DFT results

Within PBE, Fe2 Li5 N4 [I222] is found to have a density of 3.22 g/cm³, an energy above competing phases of 18 meV/atom and a cohesive energy of 3.94 eV/atom.

KCuF4 [Pbcm] was studied in r2SCAN+rVV10, where its density equals 3.75 g/cm³, its energy above competing phases equals -21 meV/atom and its cohesive energy equals 3.67 eV/atom.